clean Si(100)-p(2×2) buckled-dimer surface after addition of 6.8 Cl atoms per nm², recoil ejection of SiCl from the surface, kick along the outward normal to the group SiCl as a whole, which has 3 Si-Si bonds to the surface and whose Si lies 1.94 Å below the highest atom, 1.18 nm² cell at 0 K by RPBE on r²SCAN geometries (remark: the same calculation in r2SCAN missed its lab check on differences between elements' cohesive energies) => energy required to fully detach neutral SiCl without re-optimisation of either fragment 5.38 eV